DFT results

## chalcopyrite MgSiP₂ (space group I-42d), Ti substituting for Mg, 1 of 8 replaced
DFT-r2SCAN results
calculated gap between the highest occupied and lowest unoccupied levels: 0.295 eV

## CaVO2 (space group C2/m), Ti substituting for V, 1 in 8
DFT-PBEsol results
remark: doubtful: the moment doesn't fit the electron count, so bands are partly filled on this k-mesh
calculated gap between the highest occupied and lowest unoccupied levels: 0.000 eV

## zinc-blende HgS, Cl substituting for S, 6.25% Cl substitution
DFT-r2SCAN results
calculated gap between the highest occupied and lowest unoccupied levels: 0.000 eV

## orthorhombic BeSiN₂, Nb substituting for Si, 1 of 8 replaced
DSH results
calculated gap between the highest occupied and lowest unoccupied levels: 2.858 eV
net μ_spin per cell: 1 μ_B
largest local magnetic moment (spin contribution): 0.498 μ_B

## V₂NiO₆ (space group Amm2), N substituting for O (2-fold site), 4.17% N substitution
DFT-HSE06 results
calculated gap between the highest occupied and lowest unoccupied levels: 1.591 eV
net μ_spin per cell: 9 μ_B
largest local magnetic moment (spin contribution): 1.755 μ_B

## monoclinic BiBaO₃ (space group C2/m)
WC results
calculated gap between the highest occupied and lowest unoccupied levels: 0.083 eV

## SnZnCu₂S₄ (space group Pmn2₁)
r2SCAN+D3(BJ)-ATM results
calculated gap between the highest occupied and lowest unoccupied levels: 0.470 eV

## GaCoB₂O₆ (space group R-3), Sn substituting for Ga, 1 of 4 replaced
DD-r2SCANH results
calculated gap between the highest occupied and lowest unoccupied levels: 1.047 eV

## Sn₄TiS₂Se₈ (space group P3m1), P substituting for S (site 2 of 2), 1 of 6 replaced
DFT (LDA) results
calculated gap between the highest occupied and lowest unoccupied levels: 0.000 eV

## Pd2Te3Se (space group P21)
DFT-HSE06 results
calculated gap between the highest occupied and lowest unoccupied levels: 0.000 eV

## Ruddlesden–Popper Ti₃Sr₄O₁₀, Y substituting for Sr (9-fold site), 12.5% Y substitution
r2SCAN+rVV10 results
calculated gap between the highest occupied and lowest unoccupied levels: 0.000 eV

## D019 AlTi₃
LAK results
calculated gap between the highest occupied and lowest unoccupied levels: 0.000 eV

## Pd₆AgYO₈ (space group Pm-3), neutral H interstitial defect, periodic cell with 32 atoms
DFT-HSE06 results
calculated gap between the highest occupied and lowest unoccupied levels: 0.000 eV

## wurtsalt ZnZrN2 (space group P3m1), Ge substituting for N (6-fold site), 1 in 18
evGW@r2SCAN results
calculated gap between the highest occupied and lowest unoccupied levels: 0.770 eV

## Al₃Ga₅As₇Sb (space group Pm), Sn substituting for Al (site 1 of 3), 1 of 6 replaced
DFT (LDA) results
calculated gap between the highest occupied and lowest unoccupied levels: 0.000 eV

## SrZnSb2 (space group I4/mmm), neutral Sr vacancy, 40-atom cell
TM results
calculated gap between the highest occupied and lowest unoccupied levels: 0.000 eV